Relaxed structures from a DFT study of the reaction O-H* + SiH3Cl → O-SiH3* + HCl (first ligand exchange) on hydroxylated α-Al2O3(0001), with 15.3 bridging OH per nm²

They can include metastable forms, forms that only their symmetry keeps from distorting, and reference structures, such as a clean host or a free molecule. Many lattices were held, and may come from another functional. Learned potentials proposed many of the starting structures, and made any amorphous part.

A slab (49 Al, 1 Cl, 24 H, 84 O and 1 Si atoms), relaxed in r2SCAN+rVV10 with the first 35 atoms held:
159
Lattice="12.5758 0 0 -6.2879 10.891 0 0 0 25" pbc="T T F"
Al 0.001 0 6
Al 8.085 1.556 6
Al 3.594 3.112 6
Al -0.897 4.668 6
Al 7.187 6.224 6
Al 2.696 7.78 6
Al -1.796 9.335 6
O 11.002 0.59 6.137
O 1.299 1.069 6.137
O 3.871 1.453 6.137
O 6.511 2.146 6.137
O 9.383 2.625 6.137
O -0.621 3.009 6.137
O 2.019 3.702 6.137
O 4.892 4.181 6.137
O 7.464 4.565 6.137
O -2.472 5.258 6.137
O 0.401 5.737 6.137
O 2.972 6.121 6.137
O 5.612 6.814 6.137
O -4.091 7.293 6.137
O -1.519 7.677 6.137
O 1.121 8.369 6.137
O 3.994 8.848 6.137
O 6.565 9.233 6.137
O -3.37 9.925 6.137
O -0.498 10.404 6.137
O 2.074 10.789 6.137
Al 5.391 1.038 7.002
Al 0.899 2.594 7.002
Al 8.984 4.149 7.002
Al 4.492 5.705 7.002
Al 0.001 7.261 7.002
Al -4.491 8.817 7.002
Al 3.594 10.373 7.002
Al 2.695 0.519 7.278
Al 10.78 2.075 7.279
Al 6.289 3.631 7.278
Al 1.797 5.187 7.278
Al -2.694 6.742 7.278
Al 5.39 8.298 7.278
Al 0.899 9.854 7.278
O 4.276 0.066 8.278
O 6.788 0.559 8.276
O 9.599 0.932 8.277
O -0.215 1.622 8.279
O 2.296 2.115 8.276
O 5.108 2.487 8.277
O 7.869 3.178 8.279
O 10.381 3.671 8.276
O 0.616 4.044 8.277
O 3.378 4.734 8.278
O 5.889 5.227 8.276
O 8.7 5.6 8.277
O -1.114 6.29 8.279
O 1.398 6.782 8.276
O 4.209 7.155 8.277
O 6.971 7.846 8.279
O -3.094 8.338 8.276
O -0.283 8.711 8.276
O 2.479 9.402 8.279
O 4.991 9.894 8.276
O -4.774 10.267 8.277
Al 8.086 1.555 9.149
Al 3.595 3.11 9.148
Al -0.896 4.666 9.15
Al 7.187 6.222 9.15
Al 2.697 7.778 9.149
Al -1.795 9.334 9.148
Al -6.287 10.889 9.149
Al 5.388 1.038 9.606
Al 0.896 2.594 9.606
Al 8.981 4.151 9.606
Al 4.489 5.705 9.606
Al -0.002 7.262 9.605
Al -4.495 8.818 9.606
Al 3.591 10.373 9.607
O 8.36 0.123 10.458
O 11.187 0.478 10.463
O 1.111 0.963 10.462
O 3.869 1.676 10.458
O 6.696 2.033 10.463
O 9.196 2.521 10.462
O -0.623 3.234 10.458
O 2.205 3.588 10.461
O 4.705 4.074 10.46
O 7.462 4.79 10.46
O -2.287 5.145 10.465
O 0.213 5.633 10.463
O 2.97 6.345 10.457
O 5.797 6.701 10.464
O 8.297 7.188 10.462
O -1.521 7.901 10.459
O 1.304 8.256 10.463
O 3.805 8.743 10.461
O 6.563 9.457 10.459
O -3.186 9.813 10.463
O -0.685 10.299 10.459
Al 2.696 0.517 11.382
Al 10.781 2.074 11.381
Al 6.289 3.629 11.383
Al 1.8 5.183 11.379
Al -2.694 6.741 11.381
Al 5.389 8.296 11.385
Al 0.901 9.853 11.379
Al 12.554 0.019 11.717
Al 8.063 1.576 11.717
Al 3.572 3.13 11.715
Al -0.918 4.688 11.718
Al 7.163 6.244 11.717
Al 2.67 7.799 11.717
Al -1.818 9.356 11.714
O 6.94 0.441 12.604
H 4.822 0.602 12.642
O 9.605 1.101 12.561
O -0.423 1.541 12.623
O 2.448 1.996 12.603
H 0.332 2.157 12.641
O 5.114 2.654 12.561
O 7.661 3.098 12.623
O -2.04 3.555 12.608
H 8.416 3.713 12.645
O 0.626 4.207 12.557
O 3.172 4.651 12.619
O 6.04 5.109 12.604
H 3.928 5.264 12.645
O 8.706 5.768 12.562
O -1.32 6.212 12.624
O 1.561 6.657 12.615
H -0.568 6.832 12.634
O 4.212 7.324 12.562
O 6.763 7.765 12.623
O -2.94 8.221 12.604
H 7.516 8.382 12.642
O -0.276 8.878 12.558
O 2.269 9.321 12.621
O 5.142 9.778 12.604
H 3.026 9.933 12.644
O -4.768 10.434 12.561
O -2.219 10.876 12.623
H 7.345 0.152 13.427
H 2.849 1.711 13.428
H -1.629 3.257 13.425
H 6.436 4.823 13.431
H 2.027 6.36 13.406
H -2.532 7.934 13.426
H 5.536 9.487 13.431
H 9.773 1.36 13.468
H 5.279 2.916 13.467
H 0.809 4.469 13.46
H 8.868 6.04 13.467
H 4.36 7.578 13.474
H -0.11 9.161 13.458
H -4.601 10.698 13.467
H 0.006 5.426 15.193
H -0.184 7.853 15.241
Si 0.391 6.664 15.898
Cl 2.445 6.811 15.882
H -0.036 6.602 17.311

A slab (49 Al, 1 Cl, 24 H, 84 O and 1 Si atoms), relaxed in r2SCAN+rVV10 with the first 35 atoms held:
159
Lattice="12.5758 0 0 -6.2879 10.891 0 0 0 25" pbc="T T F"
Al 0.001 0 6
Al 8.085 1.556 6
Al 3.594 3.112 6
Al -0.897 4.668 6
Al 7.187 6.224 6
Al 2.696 7.78 6
Al -1.796 9.335 6
O 11.002 0.59 6.137
O 1.299 1.069 6.137
O 3.871 1.453 6.137
O 6.511 2.146 6.137
O 9.383 2.625 6.137
O -0.621 3.009 6.137
O 2.019 3.702 6.137
O 4.892 4.181 6.137
O 7.464 4.565 6.137
O -2.472 5.258 6.137
O 0.401 5.737 6.137
O 2.972 6.121 6.137
O 5.612 6.814 6.137
O -4.091 7.293 6.137
O -1.519 7.677 6.137
O 1.121 8.369 6.137
O 3.994 8.848 6.137
O 6.565 9.233 6.137
O -3.37 9.925 6.137
O -0.498 10.404 6.137
O 2.074 10.788 6.137
Al 5.39 1.038 7.002
Al 0.899 2.594 7.002
Al 8.984 4.149 7.002
Al 4.492 5.705 7.002
Al 0.001 7.261 7.002
Al -4.49 8.817 7.002
Al 3.594 10.373 7.002
Al 2.696 0.519 7.279
Al 10.78 2.075 7.279
Al 6.289 3.631 7.277
Al 1.798 5.187 7.279
Al -2.694 6.742 7.279
Al 5.39 8.298 7.279
Al 0.899 9.854 7.278
O 4.276 0.067 8.279
O 6.788 0.559 8.276
O 9.599 0.932 8.277
O -0.215 1.623 8.279
O 2.296 2.116 8.278
O 5.108 2.488 8.277
O 7.87 3.178 8.278
O 10.382 3.671 8.277
O 0.617 4.043 8.278
O 3.377 4.733 8.279
O 5.889 5.226 8.276
O 8.7 5.599 8.277
O -1.114 6.29 8.278
O 1.398 6.782 8.275
O 4.209 7.155 8.277
O 6.971 7.846 8.279
O -3.093 8.338 8.277
O -0.283 8.711 8.276
O 2.48 9.402 8.278
O 4.991 9.894 8.277
O -4.774 10.267 8.277
Al 8.087 1.555 9.149
Al 3.596 3.111 9.148
Al -0.896 4.667 9.149
Al 7.187 6.222 9.15
Al 2.695 7.778 9.149
Al -1.795 9.334 9.149
Al -6.287 10.89 9.15
Al 5.389 1.038 9.606
Al 0.897 2.595 9.608
Al 8.981 4.15 9.606
Al 4.488 5.707 9.606
Al -0.002 7.262 9.606
Al -4.494 8.817 9.607
Al 3.591 10.372 9.607
O 8.361 0.122 10.459
O 11.187 0.478 10.464
O 1.112 0.965 10.462
O 3.869 1.678 10.457
O 6.697 2.033 10.461
O 9.197 2.52 10.462
O -0.621 3.233 10.462
O 2.203 3.59 10.472
O 4.704 4.076 10.462
O 7.462 4.789 10.458
O -2.288 5.145 10.463
O 0.212 5.63 10.46
O 2.968 6.342 10.458
O 5.798 6.701 10.463
O 8.298 7.187 10.462
O -1.521 7.901 10.459
O 1.306 8.26 10.458
O 3.806 8.741 10.461
O 6.564 9.457 10.46
O -3.186 9.813 10.463
O -0.685 10.299 10.462
Al 2.696 0.518 11.378
Al 10.781 2.072 11.384
Al 6.292 3.629 11.378
Al 1.795 5.188 11.389
Al -2.693 6.741 11.382
Al 5.39 8.296 11.386
Al 0.9 9.851 11.382
Al 12.554 0.019 11.718
Al 8.064 1.576 11.716
Al 3.575 3.131 11.715
Al -0.922 4.687 11.714
Al 7.165 6.244 11.717
Al 2.672 7.798 11.714
Al -1.819 9.355 11.717
O 6.94 0.442 12.604
H 4.828 0.598 12.636
O 9.604 1.1 12.563
O -0.423 1.54 12.626
O 2.456 1.997 12.609
O 5.119 2.65 12.553
O 7.661 3.097 12.623
O -2.043 3.553 12.605
H 8.416 3.711 12.644
O 0.618 4.218 12.576
O 3.179 4.655 12.632
O 6.042 5.108 12.604
H 3.925 5.283 12.628
O 8.707 5.766 12.561
O -1.321 6.21 12.621
O 1.539 6.669 12.585
H -0.565 6.825 12.636
O 4.215 7.318 12.552
O 6.763 7.764 12.623
O -2.942 8.221 12.605
H 7.517 8.38 12.645
O -0.278 8.881 12.562
O 2.27 9.318 12.622
O 5.141 9.776 12.603
H 3.027 9.931 12.646
O -4.766 10.437 12.561
O -2.218 10.879 12.622
H 0.33 2.157 12.652
H 7.341 0.153 13.429
H 2.877 1.679 13.413
H -1.639 3.265 13.428
H 6.448 4.817 13.426
H -2.538 7.931 13.428
H 5.526 9.483 13.433
H 9.771 1.362 13.468
H 5.307 2.897 13.458
H 0.75 4.539 13.47
H 8.874 6.029 13.467
H 1.89 6.442 13.452
H 4.371 7.528 13.474
H -0.11 9.14 13.468
H -4.604 10.698 13.468
H 2.241 3.469 15.047
H 4.628 4.06 15.042
Cl 2.831 6.264 15.649
Si 3.314 4.256 15.681
H 3.42 3.903 17.115

A slab (49 Al, 1 Cl, 24 H, 84 O and 1 Si atoms), relaxed in r2SCAN+rVV10 with the first 35 atoms held:
159
Lattice="12.5758 0 0 -6.2879 10.891 0 0 0 25" pbc="T T F"
Al 0.001 0 6
Al 8.085 1.556 6
Al 3.594 3.112 6
Al -0.897 4.668 6
Al 7.187 6.224 6
Al 2.696 7.78 6
Al -1.796 9.335 6
O 11.002 0.59 6.137
O 1.299 1.069 6.137
O 3.871 1.453 6.137
O 6.511 2.146 6.137
O 9.383 2.625 6.137
O -0.621 3.009 6.137
O 2.019 3.702 6.137
O 4.892 4.181 6.137
O 7.464 4.565 6.137
O -2.472 5.258 6.137
O 0.401 5.737 6.137
O 2.972 6.121 6.137
O 5.612 6.814 6.137
O -4.091 7.293 6.137
O -1.519 7.677 6.137
O 1.121 8.369 6.137
O 3.994 8.848 6.137
O 6.565 9.233 6.137
O -3.37 9.925 6.137
O -0.498 10.404 6.137
O 2.074 10.789 6.137
Al 5.391 1.038 7.002
Al 0.899 2.594 7.002
Al 8.984 4.149 7.002
Al 4.492 5.705 7.002
Al 0.001 7.261 7.002
Al -4.491 8.817 7.002
Al 3.594 10.373 7.002
Al 2.695 0.519 7.278
Al 10.78 2.075 7.278
Al 6.289 3.631 7.278
Al 1.798 5.187 7.278
Al -2.694 6.742 7.279
Al 5.39 8.298 7.278
Al 0.9 9.854 7.278
O 4.276 0.066 8.28
O 6.787 0.558 8.277
O 9.598 0.932 8.276
O -0.215 1.623 8.277
O 2.297 2.115 8.276
O 5.106 2.487 8.278
O 7.869 3.178 8.278
O 10.381 3.671 8.275
O 0.616 4.044 8.276
O 3.378 4.734 8.277
O 5.889 5.227 8.276
O 8.7 5.6 8.277
O -1.113 6.291 8.278
O 1.398 6.782 8.275
O 4.209 7.155 8.277
O 6.971 7.846 8.278
O -3.093 8.34 8.278
O -0.282 8.712 8.277
O 2.48 9.401 8.278
O 4.992 9.894 8.275
O -4.772 10.267 8.278
Al 0.001 -0.001 9.147
Al 8.087 1.555 9.149
Al 3.594 3.112 9.148
Al -0.897 4.667 9.149
Al 2.697 7.778 9.149
Al -1.794 9.334 9.148
Al 7.187 6.223 9.15
Al 5.389 1.039 9.606
Al 0.896 2.596 9.606
Al 8.98 4.15 9.606
Al 4.49 5.706 9.606
Al 0 7.261 9.606
Al -4.493 8.819 9.608
Al 3.591 10.372 9.606
O 8.36 0.122 10.457
O 11.187 0.478 10.461
O 1.11 0.964 10.457
O 3.869 1.672 10.465
O 6.696 2.033 10.461
O 9.196 2.519 10.46
O -0.623 3.234 10.458
O 2.206 3.591 10.459
O 4.706 4.073 10.46
O 7.462 4.79 10.458
O -2.287 5.145 10.461
O 0.214 5.632 10.461
O 2.971 6.344 10.458
O 5.798 6.701 10.463
O 8.298 7.188 10.462
O -1.522 7.901 10.455
O 1.309 8.257 10.459
O 3.808 8.742 10.461
O 6.564 9.458 10.459
O -3.183 9.818 10.474
O -0.687 10.3 10.467
Al 2.686 0.522 11.382
Al 10.78 2.073 11.383
Al 6.292 3.629 11.383
Al 1.798 5.185 11.384
Al -2.695 6.739 11.38
Al 5.392 8.296 11.384
Al 0.906 9.852 11.382
Al 12.552 0.019 11.713
Al 8.065 1.576 11.716
Al 3.574 3.135 11.715
Al -0.921 4.688 11.716
Al 7.164 6.243 11.719
Al 2.676 7.799 11.717
Al -1.811 9.346 11.713
O -0.268 8.872 12.548
O 6.936 0.442 12.595
H 4.846 0.615 12.594
O 9.605 1.098 12.56
O -0.423 1.541 12.618
O 2.436 2.005 12.581
H 0.327 2.162 12.634
O 5.114 2.653 12.557
O 7.66 3.096 12.621
O -2.046 3.554 12.601
H 8.415 3.71 12.646
O 0.62 4.214 12.562
O 3.169 4.652 12.622
O 6.039 5.108 12.601
H 3.923 5.269 12.647
O 8.708 5.769 12.559
O -1.324 6.211 12.618
O 1.55 6.667 12.603
H -0.567 6.824 12.637
O 4.216 7.322 12.561
O 6.763 7.765 12.622
O -2.94 8.226 12.602
H 7.518 8.379 12.647
O 2.272 9.32 12.62
O 5.143 9.778 12.602
H 3.025 9.937 12.647
O -4.766 10.443 12.564
O -2.193 10.882 12.648
H 7.308 0.166 13.437
H -1.657 3.272 13.434
H 6.424 4.826 13.435
H 1.944 6.383 13.433
H -2.554 7.928 13.431
H 5.533 9.495 13.435
H 9.774 1.347 13.469
H 2.733 1.774 13.464
H 5.286 2.893 13.468
H 0.783 4.477 13.469
H 8.879 6.01 13.47
H 4.386 7.574 13.47
H -0.07 9.055 13.466
H -4.638 10.722 13.473
H 5.186 0.901 14.828
H 2.764 0.392 14.944
H -1.872 9.428 14.867
Si -2.144 10.83 15.221
Cl -2.077 10.83 17.307

A slab (49 Al, 23 H, 84 O and 1 Si atoms), relaxed in r2SCAN+rVV10 with the first 35 atoms held:
157
Lattice="12.5758 0 0 -6.2879 10.891 0 0 0 25" pbc="T T F"
Al 0.001 0 6
Al 8.085 1.556 6
Al 3.594 3.112 6
Al -0.897 4.668 6
Al 7.187 6.224 6
Al 2.696 7.78 6
Al -1.796 9.335 6
O 11.002 0.59 6.137
O 1.299 1.069 6.137
O 3.871 1.453 6.137
O 6.511 2.146 6.137
O 9.383 2.625 6.137
O -0.621 3.009 6.137
O 2.019 3.702 6.137
O 4.892 4.181 6.137
O 7.464 4.565 6.137
O -2.472 5.258 6.137
O 0.401 5.737 6.137
O 2.972 6.121 6.137
O 5.612 6.814 6.137
O -4.091 7.293 6.137
O -1.519 7.677 6.137
O 1.121 8.369 6.137
O 3.994 8.848 6.137
O 6.565 9.233 6.137
O -3.37 9.925 6.137
O -0.498 10.404 6.137
O 2.074 10.789 6.137
Al 5.391 1.038 7.002
Al 0.899 2.594 7.002
Al 8.984 4.149 7.002
Al 4.492 5.705 7.002
Al 0.001 7.261 7.002
Al -4.491 8.817 7.002
Al 3.594 10.373 7.002
Al 2.696 0.519 7.278
Al 10.78 2.075 7.278
Al 6.289 3.631 7.279
Al 1.798 5.187 7.279
Al -2.694 6.742 7.278
Al 5.391 8.299 7.279
Al 0.899 9.855 7.277
O 4.277 0.066 8.278
O 6.789 0.559 8.277
O 9.599 0.932 8.277
O -0.215 1.624 8.277
O 2.297 2.115 8.275
O 5.108 2.487 8.277
O 7.869 3.178 8.279
O 10.38 3.671 8.275
O 0.617 4.046 8.278
O 3.377 4.736 8.282
O 5.889 5.226 8.274
O 8.7 5.599 8.277
O -1.111 6.289 8.281
O 1.398 6.782 8.277
O 4.206 7.153 8.28
O 6.971 7.846 8.277
O -3.093 8.338 8.275
O -0.281 8.711 8.277
O 2.479 9.403 8.277
O 4.991 9.895 8.275
O -4.773 10.268 8.276
Al 0.003 0.001 9.148
Al 3.595 3.11 9.149
Al -0.897 4.665 9.15
Al 7.186 6.221 9.148
Al 2.694 7.782 9.145
Al -1.794 9.334 9.147
Al 8.087 1.555 9.151
Al 5.39 1.037 9.606
Al 0.898 2.596 9.607
Al 8.98 4.15 9.606
Al 4.486 5.705 9.61
Al 0 7.261 9.607
Al -4.493 8.818 9.604
Al 3.593 10.376 9.606
O 8.363 0.12 10.461
O 11.188 0.48 10.461
O 1.112 0.965 10.46
O 3.871 1.676 10.458
O 6.697 2.031 10.464
O 9.197 2.52 10.462
O -0.624 3.237 10.453
O 2.209 3.587 10.46
O 4.708 4.074 10.461
O 7.462 4.788 10.459
O -2.286 5.147 10.461
O 0.221 5.638 10.475
O 2.958 6.342 10.475
O 5.8 6.701 10.456
O 8.296 7.187 10.457
O -1.522 7.9 10.457
O 1.308 8.258 10.465
O 3.808 8.741 10.454
O 6.565 9.459 10.455
O -3.185 9.814 10.459
O -0.683 10.297 10.46
Al 2.696 0.517 11.382
Al 10.782 2.077 11.383
Al 6.292 3.628 11.385
Al 1.804 5.174 11.401
Al -2.703 6.74 11.377
Al 5.399 8.301 11.377
Al 0.902 9.851 11.381
Al 12.554 0.022 11.717
Al 8.065 1.574 11.72
Al 3.578 3.126 11.713
Al -0.917 4.694 11.716
Al 7.162 6.243 11.715
Al 2.69 7.795 11.705
Al -1.821 9.356 11.71
O 0.627 4.214 12.543
O 4.239 7.324 12.526
O 6.944 0.434 12.604
H 4.821 0.602 12.643
O 9.608 1.104 12.564
O -0.421 1.546 12.618
O 2.448 1.998 12.6
H 0.336 2.158 12.632
O 5.117 2.651 12.562
O 7.661 3.096 12.623
O -2.039 3.563 12.605
H 8.415 3.712 12.646
O 3.174 4.644 12.618
O 6.037 5.11 12.603
H 3.921 5.266 12.646
O 8.704 5.767 12.559
O -1.324 6.221 12.617
H -0.617 6.888 12.588
O 6.768 7.768 12.617
O -2.947 8.224 12.597
H 7.526 8.379 12.64
O -0.279 8.872 12.556
O 2.274 9.305 12.626
O 5.138 9.781 12.596
O -4.768 10.436 12.558
O -2.219 10.874 12.62
O 1.595 6.685 12.684
H 3.033 9.916 12.662
H 7.331 0.153 13.437
H 2.837 1.717 13.433
H -1.644 3.279 13.434
H 6.424 4.835 13.438
H -2.565 7.946 13.434
H 5.512 9.487 13.431
H 9.776 1.361 13.471
H 5.28 2.912 13.469
H 0.818 4.387 13.468
H 8.874 6.022 13.466
H 4.403 7.489 13.455
H -0.131 9.128 13.468
H -4.599 10.687 13.467
Si 1.608 6.702 14.31
H 1.126 5.411 14.875
H 2.955 6.935 14.891
H 0.706 7.745 14.862

A slab (49 Al, 23 H, 84 O and 1 Si atoms), relaxed in r2SCAN+rVV10 with the first 35 atoms held:
157
Lattice="12.5758 0 0 -6.2879 10.891 0 0 0 25" pbc="T T F"
Al 0.001 0 6
Al 8.085 1.556 6
Al 3.594 3.112 6
Al -0.897 4.668 6
Al 7.187 6.224 6
Al 2.696 7.78 6
Al -1.796 9.335 6
O 11.002 0.59 6.137
O 1.299 1.069 6.137
O 3.871 1.453 6.137
O 6.511 2.146 6.137
O 9.383 2.625 6.137
O -0.621 3.009 6.137
O 2.019 3.702 6.137
O 4.892 4.181 6.137
O 7.464 4.565 6.137
O -2.472 5.258 6.137
O 0.401 5.737 6.137
O 2.972 6.121 6.137
O 5.612 6.814 6.137
O -4.091 7.293 6.137
O -1.519 7.677 6.137
O 1.121 8.369 6.137
O 3.994 8.848 6.137
O 6.565 9.233 6.137
O -3.37 9.925 6.137
O -0.498 10.404 6.137
O 2.074 10.789 6.137
Al 5.391 1.038 7.002
Al 0.899 2.594 7.002
Al 8.984 4.149 7.002
Al 4.492 5.705 7.002
Al 0.001 7.261 7.002
Al -4.491 8.817 7.002
Al 3.594 10.373 7.002
Al 2.696 0.519 7.277
Al 10.78 2.075 7.279
Al 6.289 3.63 7.277
Al 1.798 5.187 7.279
Al -2.693 6.742 7.278
Al 5.389 8.3 7.279
Al 0.9 9.855 7.277
O 4.279 0.064 8.277
O 6.788 0.56 8.276
O 9.598 0.934 8.276
O -0.214 1.623 8.277
O 2.297 2.114 8.273
O 5.107 2.488 8.277
O 7.867 3.18 8.281
O 10.379 3.672 8.275
O 0.617 4.045 8.277
O 3.377 4.735 8.28
O 5.887 5.226 8.277
O 8.698 5.599 8.277
O -1.11 6.288 8.28
O 1.402 6.781 8.279
O 4.205 7.152 8.283
O 6.97 7.847 8.276
O -3.092 8.337 8.273
O -0.279 8.709 8.276
O 2.478 9.405 8.277
O 4.991 9.896 8.274
O -4.772 10.268 8.275
Al 3.593 3.109 9.144
Al -0.896 4.664 9.149
Al 7.183 6.226 9.144
Al -1.79 9.329 9.146
Al 0.002 0.001 9.151
Al 8.087 1.555 9.152
Al 2.694 7.786 9.153
Al 5.391 1.031 9.605
Al 0.894 2.593 9.607
Al 8.978 4.152 9.606
Al 4.486 5.708 9.608
Al 0.007 7.258 9.609
Al -4.491 8.821 9.601
Al 3.594 10.379 9.609
O 8.303 7.186 10.449
O 6.569 9.468 10.448
O 8.362 0.126 10.46
O 11.19 0.488 10.458
O 1.116 0.965 10.461
O 3.869 1.666 10.455
O 6.693 2.034 10.463
O 9.191 2.526 10.465
O -0.626 3.237 10.452
O 2.207 3.581 10.46
O 4.701 4.074 10.464
O 7.454 4.795 10.466
O -2.287 5.147 10.46
O 0.224 5.635 10.475
O 2.967 6.329 10.486
O 5.797 6.707 10.462
O -1.517 7.896 10.455
O 1.316 8.247 10.466
O 3.806 8.742 10.451
O -3.179 9.807 10.458
O -0.677 10.293 10.46
Al 2.697 0.5 11.382
Al 10.778 2.08 11.385
Al 6.282 3.631 11.37
Al 1.806 5.169 11.405
Al -2.696 6.739 11.375
Al 5.401 8.332 11.383
Al 0.916 9.845 11.38
Al -0.016 0.035 11.726
Al 8.057 1.584 11.723
Al 3.562 3.088 11.705
Al -0.915 4.692 11.714
Al 7.174 6.264 11.701
Al 2.714 7.779 11.722
Al -1.809 9.349 11.71
O 5.118 2.662 12.55
O 0.627 4.21 12.545
O 6.942 0.436 12.606
H 4.837 0.582 12.638
O 9.598 1.121 12.565
O -0.422 1.558 12.619
O 2.442 1.971 12.6
H 0.328 2.18 12.635
O 7.639 3.121 12.617
O -2.044 3.569 12.601
H 8.398 3.732 12.643
O 3.16 4.59 12.637
O 5.99 5.168 12.613
O 8.696 5.766 12.561
O -1.321 6.218 12.615
H -0.614 6.885 12.591
O 4.261 7.458 12.6
O 6.785 7.784 12.596
O -2.938 8.219 12.595
H 7.534 8.405 12.632
O -0.267 8.863 12.551
O 2.278 9.305 12.612
O 5.125 9.816 12.568
O -4.763 10.425 12.553
O -2.211 10.865 12.62
H 3.984 5.093 12.657
O 1.624 6.665 12.692
H 3.048 9.9 12.657
H 4.674 6.656 12.93
H 7.337 0.147 13.434
H 2.823 1.697 13.438
H -1.661 3.286 13.436
H 6.379 4.872 13.443
H -2.558 7.942 13.433
H 5.356 9.448 13.425
H 9.78 1.349 13.477
H 5.302 2.847 13.47
H 0.797 4.408 13.471
H 8.861 6.04 13.464
H -0.105 9.096 13.467
H -4.599 10.653 13.469
Si 1.64 6.681 14.323
H 1.061 5.416 14.863
H 2.987 6.828 14.917
H 0.778 7.768 14.861

A slab (49 Al, 23 H, 84 O and 1 Si atoms), relaxed in r2SCAN+rVV10 with the first 35 atoms held:
157
Lattice="12.5758 0 0 -6.2879 10.891 0 0 0 25" pbc="T T F"
Al 0.001 0 6
Al 8.085 1.556 6
Al 3.594 3.112 6
Al -0.897 4.668 6
Al 7.187 6.224 6
Al 2.696 7.78 6
Al -1.796 9.335 6
O 11.002 0.59 6.137
O 1.299 1.069 6.137
O 3.871 1.453 6.137
O 6.511 2.146 6.137
O 9.383 2.625 6.137
O -0.621 3.009 6.137
O 2.019 3.702 6.137
O 4.892 4.181 6.137
O 7.464 4.565 6.137
O -2.472 5.258 6.137
O 0.401 5.737 6.137
O 2.972 6.121 6.137
O 5.612 6.814 6.137
O -4.091 7.293 6.137
O -1.519 7.677 6.137
O 1.121 8.369 6.137
O 3.994 8.848 6.137
O 6.565 9.233 6.137
O -3.37 9.925 6.137
O -0.498 10.404 6.137
O 2.074 10.789 6.137
Al 5.391 1.038 7.002
Al 0.899 2.594 7.002
Al 8.984 4.149 7.002
Al 4.492 5.705 7.002
Al 0.001 7.261 7.002
Al -4.491 8.817 7.002
Al 3.594 10.373 7.002
Al 2.696 0.519 7.278
Al 10.78 2.075 7.279
Al 6.289 3.631 7.279
Al 1.797 5.187 7.279
Al -2.694 6.742 7.278
Al 5.391 8.299 7.279
Al 0.899 9.855 7.277
O 4.277 0.066 8.277
O 6.788 0.559 8.276
O 9.598 0.932 8.277
O -0.215 1.623 8.277
O 2.297 2.115 8.275
O 5.108 2.487 8.277
O 7.869 3.178 8.279
O 10.38 3.671 8.275
O 0.617 4.045 8.278
O 3.377 4.736 8.281
O 5.889 5.226 8.274
O 8.7 5.6 8.276
O -1.111 6.289 8.28
O 1.398 6.782 8.277
O 4.206 7.154 8.281
O 6.97 7.846 8.277
O -3.093 8.338 8.275
O -0.281 8.71 8.276
O 2.478 9.403 8.277
O 4.991 9.895 8.275
O -4.774 10.267 8.276
Al 0.002 0 9.149
Al 3.595 3.11 9.149
Al -0.897 4.664 9.15
Al 7.186 6.221 9.148
Al 2.693 7.782 9.146
Al -1.794 9.333 9.146
Al 8.087 1.555 9.151
Al 5.39 1.037 9.606
Al 0.898 2.596 9.607
Al 8.981 4.15 9.606
Al 4.486 5.705 9.61
Al 0 7.261 9.607
Al -4.493 8.818 9.604
Al 3.593 10.375 9.606
O 8.362 0.12 10.461
O 11.188 0.48 10.462
O 1.112 0.964 10.461
O 3.871 1.675 10.458
O 6.697 2.031 10.464
O 9.197 2.52 10.462
O -0.624 3.236 10.454
O 2.209 3.587 10.46
O 4.708 4.074 10.461
O 7.462 4.789 10.459
O -2.286 5.147 10.461
O 0.221 5.638 10.475
O 2.957 6.342 10.475
O 5.8 6.7 10.456
O 8.296 7.187 10.457
O -1.522 7.9 10.457
O 1.308 8.258 10.464
O 3.807 8.742 10.455
O 6.565 9.459 10.456
O -3.185 9.814 10.459
O -0.683 10.297 10.46
Al 2.696 0.517 11.382
Al 10.783 2.077 11.382
Al 6.292 3.628 11.384
Al 1.804 5.173 11.401
Al -2.702 6.74 11.377
Al 5.399 8.3 11.378
Al 0.902 9.851 11.381
Al 12.554 0.022 11.717
Al 8.065 1.574 11.719
Al 3.578 3.126 11.714
Al -0.917 4.693 11.716
Al 7.162 6.243 11.715
Al 2.689 7.795 11.705
Al -1.821 9.357 11.71
O 0.626 4.215 12.543
O 4.238 7.321 12.526
O 6.944 0.434 12.604
H 4.82 0.603 12.644
O 9.608 1.103 12.563
O -0.421 1.546 12.619
O 2.447 1.999 12.6
H 0.336 2.158 12.633
O 5.117 2.651 12.562
O 7.663 3.096 12.623
O -2.039 3.562 12.604
H 8.417 3.711 12.644
O 3.174 4.644 12.617
O 6.041 5.108 12.605
H 3.921 5.267 12.645
O 8.705 5.767 12.559
O -1.324 6.221 12.616
H -0.616 6.887 12.587
O 6.768 7.767 12.617
O -2.946 8.224 12.597
H 7.524 8.38 12.641
O -0.279 8.873 12.555
O 2.274 9.305 12.627
O 5.138 9.781 12.596
O -4.768 10.435 12.559
O -2.219 10.875 12.62
O 1.594 6.685 12.684
H 3.032 9.916 12.661
H 7.334 0.152 13.436
H 2.833 1.719 13.435
H -1.646 3.277 13.434
H 6.441 4.824 13.432
H -2.563 7.946 13.433
H 5.509 9.489 13.433
H 9.776 1.36 13.47
H 5.277 2.917 13.468
H 0.817 4.39 13.469
H 8.874 6.026 13.466
H 4.405 7.483 13.454
H -0.132 9.13 13.466
H -4.598 10.685 13.468
Si 1.6 6.706 14.31
H 1.156 5.401 14.875
H 2.936 6.985 14.898
H 0.663 7.722 14.855
